* ZnPtRhNi (F-43m): DFT (r2SCAN) volume per atom 13.2 Å³ per atom